1. monoclinic ZrO2 in P21/c, Nb on Zr's site next to Sc on Zr's site, charge +1, spin 1/2, about C1 symmetry, nucleus: O with 2 Zr at 2.18 to 2.26 Å and 1 Sc at 2.20 Å, with the most spin: r²SCAN on HSE06 geometries (remark: a lower, rearranged state exists) quadrupole coupling eQVzz/h of ¹⁷O -12.5 MHz, net spin on the atom (in its Voronoi cell) 0.722 electrons
2. β-Ga$_2$O$_3$ in C2/m, Fe$_{\mathrm{Ga}}$–Ge$_{\mathrm{Ga}}$ pair, charge +1, spin 5/2, on the Ga site with 4 O at a mean 1.84 Å and the Ga site with 6 O at a mean 2.00 Å, about C1 symmetry, nucleus: O with 2 Ga at 1.84 Å and 1 Fe at 1.96 Å, 1.96 Å from the atom with the most spin: r²SCAN on HSE06 geometries quadrupole coupling eQVzz/h of ¹⁷O 5.54 MHz, net spin on the atom (in its Voronoi cell) 0.126 electrons
3. cubic Y$_2$O$_3$ in Ia$\bar{3}$, F$_{\mathrm{O}}$–F$_{\mathrm{O}}$ pair, charge -1, spin 1/2, about C1 symmetry, nucleus: O with 4 Y at 2.22 to 2.29 Å, 4.06 Å from the atom with the most spin: r²SCAN on HSE06 geometries quadrupole coupling eQVzz/h of ¹⁷O -0.89 MHz, net spin on the atom (in its Voronoi cell) 0.059 electrons
4. HfZrO4 in Pc, Mg on Hf's site next to Y on Hf's site, polar orthorhombic phase, Hf and Zr in alternate (001) planes, charge 0, spin 1/2, about C1 symmetry, nucleus: O with 2 Zr at 2.09 to 2.10 Å, 1 O at 2.17 Å and 1 Hf at 2.63 Å, with the most spin: r²SCAN on HSE06 geometries (remark: a lower, rearranged state exists) quadrupole coupling eQVzz/h of ¹⁷O -9.05 MHz, net spin on the atom (in its Voronoi cell) 0.573 electrons